Computed values

[r2SCAN+SOC] Ti3NbGe5Si3 (space group P2), Bi substituting for Ge (next to 4 Ge, 1 Nb, 5 Si and 4 Ti), 1 in 15: density of states within about 0.4 eV of the Fermi level = 0.313 states/eV per atom